DFT results

formula	space group	functional	result	experimental value
Ba4SbPO	I4mm	r2SCAN+rVV10	highest phonon frequency 376 cm-1; highest longitudinal phonon frequency at gamma 310 cm-1	-
cubic RbNiF3	Pm-3m	r2SCAN+U	highest phonon frequency 499 cm-1; highest longitudinal phonon frequency at gamma 469 cm-1; mean phonon frequency 228 cm-1; Debye temperature of the mean phonon frequency 438 K; widest phonon gap 38 cm-1; zero point energy 42.4 meV/atom	RbNiF3 (P63/mmc): Debye temperature = 325 K (single crystal, calorimetric, low temperature, lattice part after subtracting calculated spin-wave specific heat, ac calorimetry)